When K4CsH5 in C2/m is calculated with r²SCAN, the V/N is 24.6 Å³ per atom.
We ran GGA-PBEsol on HgAcO6I in P312 ((0001) plane strained biaxially by +3%) and found that its V/N is 15.9 Å³ per atom.
We ran r2SCAN+SOC on HfScP2 in I4_1/amd and found that its V/N is 18.2 Å³ per atom.
We ran HSE06 on SnK2H6 in P-3m1 and found that its V/N is 14.6 Å³ per atom.
We ran PET-MAD-S 1.6 (machine-learned potential) on Li4CuNCl2 in Immm and found that its V/N is 15.8 Å³ per atom.
We ran GGA-PBEsol on SnTlBr3 in R3c and found that its V/N is 36.2 Å³ per atom.
When La3GeS2 in P-3m1 is calculated with HSE06, the V/N is 27.3 Å³ per atom.
We ran HISS on CrV3Zr4Ge4 in C2/m and found that its V/N is 16.4 Å³ per atom.
We ran rVV10 on As2OSe2 in P21 and found that its V/N is 22.5 Å³ per atom.
We ran rSCAN on LuBa2PO6 in Fm-3m and found that its V/N is 12.7 Å³ per atom.
We ran r²SCAN on In4GaP2Sb3 in R3m (+2% biaxial strain in the (0001) plane) and found that its V/N is 30.9 Å³ per atom.
We ran rVV10 on ZnRh5 in P4/mmm and found that its V/N is 14.4 Å³ per atom.